Simulation summary

Compound	Space group	Method	Remark	Directionally averaged hole effective mass (harmonic mean) [mₑ]
AlInGa4As6	C222	rSCAN	-	0.108
ZrGeSi4N8	C2/m	PBE	doubtful	0.651
In3GaAl4P6As2	Cm	mBJ	-	0.327
Na2LiN3O6	Imm2	PBE	doubtful	4.539